Computed values

Task: estimate the GGA-PBEsol result for a sheet of NiO.
Answer: net magnetic moment 0.53 μB/atom

Task: estimate the DFT-LDA result for Sr₃CdIrO₆ [R-3c, no. 167] (+1.6% (0001) biaxial strain).
Answer: net magnetic moment 0.08 μB/atom